Simulation summary

HSE06 hybrid DFT predicts that Zr₂FeLiO₆ [R3] has a V/N of 11.5 Å3/atom.